Mg₇Ca₆H₂₆ (space group C2/m, no. 12) was studied in DFT (r2SCAN), where its cell volume per atom equals 11 Å3/atom.
Ti₃CO₂ (space group Fddd, no. 70) was studied in DFT (r2SCAN), where its cell volume per atom equals 10 Å3/atom.
Sn₄Ni₁₅V (space group P4/mmm, no. 123) was studied in DFT (r2SCAN), where its cell volume per atom equals 12 Å3/atom.
Within DFT (r2SCAN), Th₂B₂C₃ (space group C2/m, no. 12) is found to have a cell volume per atom of 14 Å3/atom.